Mg solute atom at the [001] symmetric tilt Σ5 (210) grain boundary in face-centred cubic Cu, on the most open Cu site of the GB, 1 solute/0.86 nm² / r2SCAN (remark: this method missed its lab check) / segregation energy from a substitutional site in bulk Cu (negative if bound) -0.58 eV